Computed values

Formula & System & Theory & Isotropic ¹⁴N hyperfine coupling a [MHz] & Axial ¹⁴N hyperfine coupling b (A∥ = a + 2b) [MHz] & Quadrupole coupling eQVzz/h of ¹⁴N [MHz] & Net spin on the atom (in its Voronoi cell) [electrons] \\
\hline
beta-N₄Si₃ & Si interstitial, charge -1, spin 1/2, about Cs symmetry, nucleus: N with 3 Si at 1.74 to 1.76 Å, 3.07 Å from the atom with the most spin, mean of 2 alike & PBEsol on HSE06 geometries & 3.56 & 0.90 & -2.23 & 0.025 \\